First-principles data

Q: What does DFT-r2SCAN give for an O atom (neighbours Ga at 1.93 Å (which has 5 O), Zn at 1.98 Å (4 O), In at 2.20 Å (6 O), In at 2.26 Å (5 O); 2.48 Å from the defect) at an O vacancy holding one H (charge +1; as H on metal; the missing O was bonded to 3 In and 1 Zn; nearest metals In at 2.1 Å, In at 2.3 Å, Zn at 2.3 Å, In at 2.4 Å and Zn at 3.2 Å) in amorphous In-Ga-Zn oxide (In:Ga:Zn = 4:2:3) (remark: not checked against measurements; a learned potential made the glass; without the cell's charged background, about 0.2 eV higher per unit of positive charge; with the core hole its sign may differ)?
A: The initial-state O 1s binding-energy shift (relative to its element's mean in the defect-free film) is 0.09 eV and the initial-state O 1s binding-energy shift (relative to the same atom without the defect) is 0.51 eV.

Task: estimate the r2SCAN on r2SCAN+rVV10 geometries result for the reaction Si-CH3 + NH3 → Si-NH2 + CH4 of one molecule with one Si-CH3 bond in a-SiCN:H with 39 at.% H (modeled as Si36N22C28H54) (at one 1.86 Å bond picked for a low transition state, with the attacked Si bonded to 2 N and 2 C, and the leaving C to 3 H and 1 Si at angles of 110°, 111° and 112° to the bond) (remark: barely checked against measurements; the glass is a bond-switching model; probably about 0.2 eV too low, to judge by coupled cluster on molecules).
Answer: transition-state energy (relative to the free gas and the empty glass) 1.92 eV and activation barrier (from the molecule's lowest state beside the bond) 2.09 eV

Q: What does ωB97M-V//r2SCAN+rVV10 give for the reaction O-H* + Ru(tmm)(CO)3 → O-Ru(CO)3(tmm·H)* (Ru(tmm)(CO)3 = tricarbonyl(trimethylenemethane)ruthenium) at a full inhibitor layer of butylphosphonic acid (bound by BuPO3H2 + OH* → PC4H10O3* + H2O; 3.4 per nm²), less one molecule per cell, on amorphous SiO2 with 4.1 OH per nm² (1.45 nm² cell) (remark: not checked against measurements; one patch of a glass that a learned potential made; the slab has a lower form)?
A: The transition-state energy (relative to the separated reactants) is 0.99 eV, the activation barrier (from the adsorbed state) is 1.80 eV, the shift of the transition-state energy by the inhibitor (inhibited less uninhibited surface, each at its best site) is 0.86 eV and the reaction energy (from the separated reactants to the adsorbed products) is -0.14 eV.

Q: What does r2SCAN+rVV10 give for a C atom (in CH3; bonded to 3 H, and to Al and 2 Ni of the surface) of reacted GaMe3 (split into C2H6Ga (on Ni) and CH3 (on Al and Ni)) on NiAl(110) (clean surface) (coverage 1.08 per nm²) (remark: other products may be lower)?
A: The shortest bond length C-H is 1.10 Å, the longest bond length C-H is 1.11 Å, the bond length C-Al (to the surface) is 2.16 Å, the shortest bond length C-Ni (to the surface) is 2.24 Å, the longest bond length C-Ni (to the surface) is 2.25 Å and the height above the adsorbate-free surface's top heavy atom is 1.6 Å.